Simulation summary

We ran rev-vdW-DF2 on the band of the Si-Cl stretch of Cl bonded to Si (one mode per cell) at the reacting site after the step O-H* + SiMe3Cl → O-SiMe2Cl* + CH4 on a-SiO₂ (4.1 OH/nm²) (1.5 nm² cell) (remark: such values missed their lab check in r2SCAN+rVV10; one small patch, and a learned potential made the glass; the product may have lower forms; less sure, as it couples to atoms that were held) and found that its harmonic frequency ω is 446 cm^-1.